With LAK on r²SCAN geometries, we obtain for an O atom (bonded to 2 Ga and 1 Zn; 3.20 Å from the defect) (the higher in coupling of 2 such) at an O vacancy (charge +2; the missing O was bonded to 3 Ga; nearest metals Ga at 1.9 Å, Ga at 1.9 Å, Ga at 2.1 Å, Ga at 3.2 Å and Zn at 3.5 Å) in a-Ga-Zn-O (cation ratio Ga:Zn = 2:1) (remark: such values missed their lab check; a learned potential made the glass; includes a lasting rearrangement of the glass) a ¹⁷O QCC (C_Q) of 4.99 MHz.
Calculations on an O atom (bonded to 2 In and 1 Ga; 3.35 Å from the defect) at interstitial H (charge -1; as H on metal; nearest metals In at 1.8 Å, In at 2.0 Å, In at 3.0 Å, In at 3.4 Å and Ga at 3.5 Å) in a-In-Ga-O (cation ratio In:Ga = 2:1) with LAK on r²SCAN geometries (remark: such values missed their lab check; a learned potential made the glass; usually not the lowest form at this charge; includes a lasting rearrangement of the glass) yield a ¹⁷O QCC (C_Q) of 5.11 MHz.